DFT results

Calculations on the Ti5Si3–Si(001) interface, with segregated Al with r2SCAN with HSE06 band edges (remark: this method failed its lab check) yield an n-type Schottky barrier of 0.33 eV and a p-type Schottky barrier of 0.79 eV.